DFT results

DFT (r2SCAN) predicts that the (301) surface of NbNi8 (I4/mmm) has a surface energy of 2.3 J/m2.